Simulation summary

compound	symmetry	functional	result
FrY5Te8	C2/m	r²SCAN+rVV10	formation energy -1.68 eV/atom
Sc$_2$CoRh	P4/mmm	r²SCAN	electrons per atom (filled shells, Sc 3d) 1.9; band centre from the Fermi level (filled shells, Sc 3d) -2.09 eV; electrons per atom (filled shells, Co 3d) 7.9; band centre from the Fermi level (filled shells, Co 3d) -1.78 eV; electrons per atom (filled shells, Rh 4d) 8.4; band centre from the Fermi level (filled shells, Rh 4d) -2.70 eV